iron bromide (FeBr2), 2D sheet, +1% biaxial strain in its plane
functional: GGA-PBEsol
remark: without LO-TO splitting
highest zone-center phonon frequency: 233 cm-1

ZnBeSeTe in Pmm2, No. 25, +3.6% biaxial strain in the (100) plane, other dimensions held
functional: PBE+D3(BJ)
remark: without LO-TO splitting
highest zone-center phonon frequency: 410 cm-1

Mg2AsI in R3m
functional: GGA-PBE
remark: without LO-TO splitting
highest zone-center phonon frequency: 338 cm-1

MgZnTe2 in P3m1
functional: GGA-PBE
remark: without LO-TO splitting
highest zone-center phonon frequency: 251 cm-1

vanadium molybdenum boride (VMoB4) in P-6m2, No. 187
functional: PET-OMat-S (machine-learned potential)
remark: without LO-TO splitting
highest zone-center phonon frequency: 951 cm-1

Y-Hg compound YHg in Pm-3m, No. 221
functional: GGA-PBEsol
remark: without LO-TO splitting
highest zone-center phonon frequency: 102 cm-1

antifluorite Rb2S
functional: GGA-PBEsol
remark: without LO-TO splitting
highest zone-center phonon frequency: 146 cm-1

Pd-Sn compound PdSn in P6_3/mmc, No. 194
functional: r²SCAN
remark: without LO-TO splitting
highest zone-center phonon frequency: 212 cm-1